| Compound | Space group | System | experiment | Method | Remark | Surface formation energy [J/m2] |
|---|---|---|---|---|---|---|
| tetragonal zirconium dioxide(100) surface | - | 5.4 Å film | ZrO2 (tetragonal, P42/nmc): mean surface energy 0.9 J/m² (powder, nanostructure, surface enthalpy, nanocrystalline, area from XRD crystallite size, oxide melt solution calorimetry) | PET-OMAD-S (machine-learned potential) | - | 1.8 |
| ordered Ga0.5Al0.5As(010) surface | Cm, No. 8 | 4.0 Å film | - | DFT-LDA | doubtful: it includes the strain energy of another functional's geometry | 0.7 |
| NiCu2(010) surface | Immm, No. 71 | 7.2 Å film | - | PET-OMat-S (machine-learned potential) | - | 1.9 |
| Sr3CrN3(0001) surface | P63/m, No. 176 | 7.9 Å film | - | DFT (r2SCAN) | doubtful: it includes the strain energy of another functional's geometry | 0.8 |